Simulation summary

Formula  Symmetry  System  Theory  Remark  Result
Ag2Mg  #71  (001) facet, d_slab = 8.8 Å  DFT-PBE  -  DOS near E_F (about ±0.2 eV) 0.295 states/eV per atom
FeCoNi  Imm2  (100) surface, 4.9 Å film  DFT-PBE  -  DOS near E_F (about ±0.2 eV) 1.237 states/eV per atom; spin polarization around the Fermi energy -72.22 %; maximum local spin moment 2.947 μB
Co2Fe3  #69  -  DFT-PBEsol  doubtful  DOS near E_F (about ±0.2 eV) 1.560 states/eV per atom; spin polarization around the Fermi energy -15.77 %
TiZrSiGe  #11  (010) facet, d_slab = 3.7 Å  DFT-PBEsol  -  DOS near E_F (about ±0.2 eV) 1.049 states/eV per atom
rutile VO2  -  (100) facet, d_slab = 9.1 Å  DFT (LDA)  doubtful  DOS near E_F (about ±0.2 eV) 0.678 states/eV per atom
Mo2AsP  #26  (010) facet, d_slab = 19.2 Å  DFT (LDA)  -  DOS near E_F (about ±0.2 eV) 0.634 states/eV per atom
AlB2-type ZrB2  -  -  DFT (r2SCAN)  -  DOS near E_F (about ±0.2 eV) 0.097 states/eV per atom
fcc La  #225  (001) facet, d_slab = 5.1 Å  DFT (r2SCAN)  -  DOS near E_F (about ±0.2 eV) 2.380 states/eV per atom
Pd  -  (111) facet, d_slab = 15.7 Å  RPBE  -  DOS near E_F (about ±0.2 eV) 2.137 states/eV per atom
AlRu2Nb  #225  (110) facet, d_slab = 8.7 Å  PW91  -  DOS near E_F (about ±0.2 eV) 0.584 states/eV per atom
MoTiS4  #6  -  PBE+D3(BJ)  -  DOS near E_F (about ±0.2 eV) 0.578 states/eV per atom
Sn2CuAu  #58  (001) facet, d_slab = 4.4 Å  optB88-vdW  doubtful  DOS near E_F (about ±0.2 eV) 0.563 states/eV per atom
NbHfCN  #156  (11-20) facet, d_slab = 7.7 Å  DFT-PBEsol  -  DOS near E_F (about ±0.2 eV) 0.624 states/eV per atom
IrTiO4  #65  -  DFT (r2SCAN)  -  DOS near E_F (about ±0.2 eV) 0.372 states/eV per atom
rhombohedral Sb  R-3m  (11-20) surface, 17.3 Å film  DFT-PBEsol  -  DOS near E_F (about ±0.2 eV) 0.320 states/eV per atom
Ni2GeSi  #4  -  DFT (r2SCAN)  -  DOS near E_F (about ±0.2 eV) 0.336 states/eV per atom
TaTiC  #156  (11-20) facet, d_slab = 6.1 Å  DFT-PBEsol  -  DOS near E_F (about ±0.2 eV) 0.800 states/eV per atom
TaS2  #166  sheet, 2 monolayers  vdW-DF-cx  -  DOS near E_F (about ±0.2 eV) 0.495 states/eV per atom
TaVP2  Imm2  (100) surface, 6.4 Å film  DFT-PBE  -  DOS near E_F (about ±0.2 eV) 0.793 states/eV per atom
Sn4Pb  #119  (100) facet, d_slab = 4.7 Å  r2SCAN+SOC  doubtful  DOS near E_F (about ±0.2 eV) 0.390 states/eV per atom
HfSTe  #156  -  r2SCAN+rVV10+SOC  -  DOS near E_F (about ±0.2 eV) 0.162 states/eV per atom; mean Fermi velocity ⟨v_F⟩ 3.634 10⁵ m/s
ReMo4  #12  (100) facet, d_slab = 12.7 Å  optB88-vdW  -  DOS near E_F (about ±0.2 eV) 0.842 states/eV per atom
Mo2WNb  #35  (010) facet, d_slab = 6.8 Å  WC  -  DOS near E_F (about ±0.2 eV) 1.028 states/eV per atom
Hf5CN4  #87  -  vdW-DF-cx  -  DOS near E_F (about ±0.2 eV) 0.267 states/eV per atom
Ti2HfN3  #164  (10-10) facet, d_slab = 10.6 Å  DFT-PBEsol  doubtful: the average over energy may be far from the value at the Fermi level itself, and can even change the other way  DOS near E_F (about ±0.2 eV) 0.449 states/eV per atom
NiCo2Si6  #164  -  DFT (LDA)  -  DOS near E_F (about ±0.2 eV) 0.214 states/eV per atom
Ga3Ir  #136  (100) facet, d_slab = 6.5 Å  DFT (r2SCAN)  -  DOS near E_F (about ±0.2 eV) 0.414 states/eV per atom
CoNiGeSi  Pmm2  -  DFT-PBEsol  -  DOS near E_F (about ±0.2 eV) 0.535 states/eV per atom; mean Fermi velocity ⟨v_F⟩ 3.172 10⁵ m/s
Ir2Co3  Immm  (001) surface, 12.9 Å film  DFT (LDA)  -  DOS near E_F (about ±0.2 eV) 1.586 states/eV per atom; spin polarization around the Fermi energy -18.40 %; maximum local spin moment 1.554 μB
Mo  Im-3m  (111) surface, 6.4 Å film  DFT-PBE  -  DOS near E_F (about ±0.2 eV) 1.087 states/eV per atom
CoCrS2Br2  Pmm2  sheet, 2 layers  rev-vdW-DF2  doubtful  DOS near E_F (about ±0.2 eV) 0.209 states/eV per atom; spin polarization around the Fermi energy 38.15 %
NbSiC2  P63mc  (10-10) surface, 8.2 Å film  DFT (LDA)  -  DOS near E_F (about ±0.2 eV) 0.277 states/eV per atom